First-principles data

compound	space group	functional	remark	result
BaRh₂AsP	I4mm	DFT-r2SCAN	-	volume 20.6 Å³ per atom
Cs2MgCdAsP	I212121	PBEsol+D3	doubtful: it includes the strain energy of another functional's geometry	formation energy -0.56 eV per atom
ordered ZnSn₀.₅Si₀.₅Sb₀.₅P₁.₅	P1	DFT-HSE06	-	computed band gap 1.40 eV
C₅N₄	R3c	LC-ωPBE	-	computed band gap 13.70 eV